Computed values

r²SCAN run on monoclinic KBaBiUO₇ (321̄) (space group P2₁/m, no. 11) finished: E_surf = 0.6 J/m^2
r2SCAN+rVV10 run on orthorhombic CdSnSe₃ (space group C222₁, no. 20) finished: mean atomic volume = 30 Å³ per atom
isotropic Eliashberg theory in r2SCAN run on Nb2B2C (space group R-3m) finished: r2SCAN superconducting transition temperature from isotropic Eliashberg theory = 21.6 K
r²SCAN run on cubic Mg₃TiNi₈Ge₄ (space group Pm3̄m, no. 221) finished: formation energy from the elements = -0.3 eV atom⁻¹
r²SCAN run on rhombohedral Ba₆SrYb₂Al₆O₁₈ (space group R3̄m, no. 166) finished: formation energy from the elements = -3.2 eV atom⁻¹
r²SCAN run on ScZr3N4 (space group Pm-3m) finished: mean atomic volume = 12 Å³ per atom
AMSET without the carriers' screening of phonons (r2SCAN's bands fitted to HSE06's, with spin-orbit coupling) run on monoclinic HgCd₂ZnSb₄ (space group P2₁, no. 4), temperature: 600, bands: hse06, carriers: holes, doping: 19 finished: Seebeck coefficient calculated with AMSET at 600 K and a hole concentration of 10¹⁹ cm⁻³ = 262 μV K⁻¹, AMSET-calculated p-type power factor maximized over carrier concentration at 600 K = 26.8 μW/(cm K²), doping-optimised p-type AMSET power factor along the most favourable axis at 600 K = 38.6 μW/(cm K²), p-type power factor anisotropy at 600 K (AMSET, best-axis peak over worst-axis value at the same doping) = 2.0, figure of merit zT at 600 K and optimal hole doping, using an assumed value of κl = 0.87
r²SCAN run on hexagonal Sc₃TeSe (space group P6₃mc, no. 186) finished: rms Fermi velocity = 1.84 10⁵ m/s, ħω_p,a = 1.77 eV, plasma frequency along the b axis = 1.77 eV, c-axis plasma energy ħω_p = 1.08 eV
r2SCAN+rVV10 run on CaSc2Se4 (space group P2/m) finished: shear modulus μ = 35 GPa, elastic modulus (E) = 86 GPa
GGA-PBEsol run on hexagonal Pr₂₃Os₇Tl₄ (space group P6₃mc, no. 186) finished: shear modulus μ = 22 GPa, elastic modulus (E) = 60 GPa
HSE run on Sn(NH3)ICl (space group P-1) finished: theoretical Eg = 3.5 eV
Boltzmann equation in PET-MAD, on a structure that the potential relaxed and DFT didn't run on orthorhombic In₂GeS (space group Pna2₁, no. 33), temperature: 300 finished: wave-like tunneling fraction of κL at 300 K from the Boltzmann transport equation with a machine learning potential = 2.57 %, four-phonon scattering fraction for heat-carrying phonons at 300 K (BTE, MLIP) = 24.1 %, MFP below which phonons contribute 50% of κ_lat at 300 K (ML potential, BTE) = 97.9 nm, aa component of the lattice thermal conductivity tensor at 300 K (phonon Boltzmann equation, ML interatomic potential) = 4.55 W m⁻¹ K⁻¹, phononic thermal conductivity κph parallel to the crystallographic b axis at 300 K from the BTE with a machine learning potential (MLP) = 5.14 W m⁻¹ K⁻¹, MLIP-based BTE lattice thermal conductivity along c at 300 K = 5.43 W m⁻¹ K⁻¹
r²SCAN run on rhombohedral Ba₄CaTiNb₂O₁₂ (space group R3̄m, no. 166) finished: theoretical Eg = 2.8 eV
HSE run on La2Be2GeO7 (space group P-421m) finished: theoretical Eg = 6.0 eV
isotropic Eliashberg theory in r2SCAN run on tetragonal YRh₄B₄ (space group P4₂/n, no. 86) finished: isotropic Eliashberg Tc = 0.0 K [measured: YRh4B4 (CeCo4B4 type, P42/nmc): superconducting temperature 11.3 K]
r2SCAN+rVV10 with independent particles and HSE06's gap, where absorption reaches 1 per μm run on hexagonal DyHS (space group P6̄m2, no. 187) (remark: by direct transitions alone, 0.63 eV above the indirect gap) finished: optical absorption edge taken at α = 1 μm⁻¹ = 3.04 eV
Boltzmann equation in r2SCAN run on trigonal Be₃CoS₄ (space group P3m1, no. 156) finished: ratio of coherence conductivity κc to total lattice thermal conductivity κL at 300 K (BTE with the r2SCAN functional) = 0.42 %, mean fractional phonon linewidth at T = 300 K from r²SCAN Boltzmann transport calculations = 0.45 %
r²SCAN run on Y2(CN2)3 (space group C2/m) finished: formation energy from the elements = -0.9 eV atom⁻¹
r2SCAN+rVV10, for the best-conducting or the mean polarisation run on tetragonal Ga₄GeN₅ (space group I4̄, no. 82) finished: ħω_p of the lowest plasmon (most conductive polarisation or polarisation average) = 1.81 eV
AMSET without the carriers' screening of phonons (r2SCAN's bands fitted to HSE06's, with spin-orbit coupling) run on monoclinic In₄S₃ (space group C2/m, no. 12), temperature: 600, bands: hse06, carriers: holes, doping: 19 finished: p-type carrier mobility at 600 K computed with AMSET = 7 cm²/Vs, hole mobility μh at 600 K along the second-highest-mobility axis (AMSET) = 5 cm²/Vs, polar optical phonon (POP) fraction of intrinsic hole scattering at 600 K = 94 %, polar optical phonon scattering rate of holes in the pure crystal at 600 K = 346.4 per ps, hole mobility at p = 10¹⁹ cm⁻³ and 600 K (AMSET) = 7 cm²/Vs, AMSET electrical conductivity at 600 K for a hole concentration of 10¹⁹ cm⁻³ = 11 S/cm
r²SCAN run on rhombohedral Ca₃MgAl₆O₁₃ (space group R3m, no. 160) finished: formation energy from the elements = -3.2 eV atom⁻¹
DD-RSH-CAM with spin-orbit coupling run on monoclinic BeSn(PO₄)₂ (space group C2, no. 5) finished: theoretical DD-RSH-CAM minimum direct gap minus fundamental gap = 0.06 eV
r2SCAN+rVV10 run on monoclinic CdZnAs₄ (space group P2₁/c, no. 14) finished: net spin moment = 0.0 Bohr magnetons per atom
r²SCAN run on tetragonal BePdSe₂ (space group P4̄m2, no. 115) finished: theoretical Eg = 0.5 eV
r²SCAN run on monoclinic Cu₃CoAl₂O₆ (131̄) (space group C2/m, no. 12), nonmagnetic calculation finished: ionisation energy = 4.9 eV
r²SCAN run on tetragonal MgTe₃ (space group P4₂/mmc, no. 131) finished: formation energy from the elements = -0.4 eV atom⁻¹
r²SCAN run on Pt3Ge2Sb (space group P21) finished: theoretical Eg = 0.0 eV
rev-vdW-DF2 run on rhombohedral CdAs₂Cl₂ (space group R3̄m, no. 166) finished: mean atomic volume = 26 Å³ per atom
r²SCAN run on orthorhombic Ho₂Ni₃Si₅ (101) (space group Ibam, no. 72), nonmagnetic calculation finished: E_surf = 1.5 J/m^2
r²SCAN run on orthorhombic TiGe₃O₈ (110) (space group Cmmm, no. 65) finished: E_surf = 1.1 J/m^2
r²SCAN run on Y3InO4Br2 (space group P4/mmm) finished: net spin moment = 0.0 Bohr magnetons per atom
r²SCAN run on cubic Ba₂HgSi (space group Fm3̄m, no. 225) finished: K0 = 32 GPa